{"formula": "OH(a) → H(a) + O(a) dissociation step on the Ru(10-15) facet", "xc": "optB88-vdW//rev-vdW-DF2", "remark": "not checked against measurements", "reaction energy with each species adsorbed separately [eV]": -0.38}
{"formula": "bare C54-TiSi2(001)", "case": "reaction Hacac → C5H7O2* + H* (by C-H scission, with further changes of bonds; Hacac = acetylacetone (enol)), 1.57 nm² cell", "xc": "r2SCAN+rVV10", "remark": "not checked against measurements; other bonds change too; the slab has a lower form", "energy of the adsorbed products relative to the separated reactants [eV]": -1.16}
{"formula": "HF* dissociation into F* and H* on O-covered Mo(110) (10.7 O atoms nm⁻²)", "case": "slab area 1.12 × 10⁻¹⁴ cm² per cell", "xc": "optB88-vdW//rev-vdW-DF2", "remark": "not checked against measurements; the layer rearranges into a lower form than its reference; the layer has a lower arrangement that the search missed", "reaction energy with each species adsorbed separately [eV]": -1.17}
{"formula": "surface decomposition of CC(O)CC(CF₃)O* to CC(O)CC(CF₂)O* + F* on the Al termination of θ-CuAl₂(001)", "xc": "r2SCAN+rVV10//rev-vdW-DF2", "remark": "not checked against measurements; the surface itself rearranges", "reaction energy with each species adsorbed separately [eV]": -1.57}
{"formula": "elementary step SiF₂N(CH₃)₂* → N(CH₃)₂* + SiF₂* on NiSi(111) with mixed Ni/Si termination", "xc": "r2SCAN+rVV10//rev-vdW-DF2", "remark": "not checked against measurements", "reaction energy with each species adsorbed separately [eV]": 0.29}
{"formula": "the reaction ScCl* → Sc* + Cl* on Al/Sc-terminated Al3Sc(111) precovered with 12.1 N per nm²", "case": "1.16 nm² cell", "xc": "rev-vdW-DF2", "remark": "this method puts whole depositions too far uphill; the surface itself rearranges; the layer rearranges into a higher form than its reference, and a lower one may exist; the layer rearranges into a lower form than its reference; the layer has a lower arrangement that the search missed; may include a further rebuilding of the surface", "reaction energy with each species adsorbed separately [eV]": 0.49}
{"formula": "step in which adsorbed Al(C₂H₅)₃Cl and adsorbed TaCl₄ react to give adsorbed Al(C₂H₅)₂Cl and adsorbed Ta(C₂H₅)Cl₄ on Al-terminated Al₃Ta(110)", "xc": "optB88-vdW//rev-vdW-DF2", "remark": "this method puts whole depositions too far uphill; the program warned about an electronic state", "reaction energy with each species adsorbed separately [eV]": 0.38}
{"formula": "the reaction cyclo[C(CHCH)CHCHCHCH]* + O* → cyclo[C(CHC)CHCHCHCH]* + OH* on Rh(111)", "xc": "RPBE//rev-vdW-DF2", "remark": "not checked against measurements", "reaction energy with each species adsorbed separately [eV]": 0.32}
{"formula": "CH₃C(a) → CH₂C(a) + H(a) on IrAl(110)-Al/Ir", "xc": "RPBE//rev-vdW-DF2", "remark": "not checked against measurements", "reaction energy with each species adsorbed separately [eV]": 0.19}
{"formula": "the reaction Ir(Me-amd)(CO)2* + H* → Ir(CO)2* + HMe-amd* on Ir(111)", "case": "HMe-amd: N,N'-dimethylacetamidine, Me-amd: N,N'-dimethylacetamidinate", "xc": "optB88-vdW//rev-vdW-DF2", "remark": "this method puts whole depositions too far uphill", "reaction energy with each species adsorbed separately [eV]": 0.05}
{"formula": "TaNCl₄* dissociation into TaCl₄* and N* on the N-terminated ε-TaN(10-11) surface", "xc": "optB88-vdW//rev-vdW-DF2", "remark": "this method puts whole depositions too far uphill", "reaction energy with each species adsorbed separately [eV]": -0.90}
{"formula": "surface reaction WHBr_ads → WH_ads + Br_ads on single-crystal W(110)", "xc": "RPBE//rev-vdW-DF2", "remark": "this method puts whole depositions too far uphill", "reaction energy with each species adsorbed separately [eV]": 0.36}